DFT results

Ti3CN2 (Immm), (001) surface, 18.0 Å film / r²SCAN (remark: doubtful: it includes the strain energy of another functional's geometry) / surface energy 2.83 J/m2
ordered Ta₀.₅Nb₁.₅VC₃ (C2/m, monoclinic), (100) face, 13.8 Å film / SevenNet-0 (machine-learned potential) / surface energy 2.64 J/m2
MoN (P6₃/mmc, hexagonal), (101̄0) face, 4.9 Å film / PBEsol / surface energy 2.20 J/m2
W (Im-3m), (110) surface, 6.7 Å film / PBEsol / surface energy 3.66 J/m2; vs lab value: W (Im-3m): mean surface energy = 2.9 J/m² (crystal-vapour)
B2 CoFe (Pm3̄m, cubic), (110) face, 16.1 Å film / PW91 (remark: doubtful: it includes the strain energy of another functional's geometry) / surface energy 2.25 J/m2
In (P6₃/mmc, hexagonal), (101̄0) face, 8.6 Å film / r²SCAN (remark: doubtful: it includes the strain energy of another functional's geometry) / surface energy 0.31 J/m2; vs lab value: In (I4/mmm): mean surface energy = 0.674 J/m² (high temperature, near melting point)
ordered Mg₀.₅Hg₀.₅S (P4/mmm, tetragonal), (110) face, 13.6 Å film / PET-OMAD-S (machine-learned potential) / surface energy 0.30 J/m2
Ti4CdAlC2 (P-6m2), (11-20) surface, 7.6 Å film / PET-OMat-S (machine-learned potential) / surface energy 2.13 J/m2
CrSi₂ (I4/mmm, tetragonal), (110) face, 10.8 Å film / PBEsol (remark: doubtful) / surface energy 2.30 J/m2
FeCo2 (P-6m2), (11-20) surface, 7.3 Å film / EAM (force field) / surface energy 2.11 J/m2
WC-type NNb (P6̄m2, hexagonal), (112̄0) face, 10.3 Å film / PBE (remark: doubtful: it includes the strain energy of another functional's geometry) / surface energy 2.89 J/m2
BiSbSeTe₂ (Cm, monoclinic), (010) face, 8.5 Å film / LAK (remark: doubtful: it includes the strain energy of another functional's geometry) / surface energy 0.22 J/m2
CeS₂Ti (R3̄m, rhombohedral), (112̄0) face, 3.7 Å film / PBEsol / surface energy 1.11 J/m2
ordered Sn₀.₅Si₀.₅O₂ (Cmmm, orthorhombic), (010) face, 16.1 Å film / PW91 (remark: doubtful: it includes the strain energy of another functional's geometry) / surface energy 1.17 J/m2
NiPtSi₂ (Pmn2₁, orthorhombic), (100) face, 5.3 Å film / PBE / surface energy 1.54 J/m2
marcasite-type FeSe₂, (100) face, 7.1 Å film / r²SCAN (remark: doubtful) / surface energy 1.74 J/m2
orthorhombic MgN₂Si, (100) face, 10.6 Å film / PBE+D3 (remark: doubtful: it includes the strain energy of another functional's geometry) / surface energy 2.33 J/m2
anatase HfO₂, (110) face, 4.2 Å film / LDA (remark: doubtful: it includes the strain energy of another functional's geometry) / surface energy 2.12 J/m2
AgAl (P-3m1), (10-10) surface, 5.1 Å film / EAM (force field) / surface energy 0.98 J/m2
thenardite (Na2SO4) (Fddd), (010) surface, 9.8 Å film / LDA (remark: doubtful: it includes the strain energy of another functional's geometry) / surface energy 0.63 J/m2
C₂SiW (P6₃mc, hexagonal), (112̄0) face, 7.7 Å film / PBEsol / surface energy 2.18 J/m2
FeMnTe₂ (P3̄m1, trigonal), (101̄0) face, 3.6 Å film / LDA (remark: doubtful: it includes the strain energy of another functional's geometry) / surface energy 0.92 J/m2
C₂NbSi (R3m, rhombohedral), (112̄0) face, 8.0 Å film / PBEsol / surface energy 1.94 J/m2
ordered Cd₀.₆Hg₀.₄Te (I4̄m2, tetragonal), (100) face, 9.2 Å film / PET-MAD-S 1.6 (machine-learned potential) / surface energy 0.24 J/m2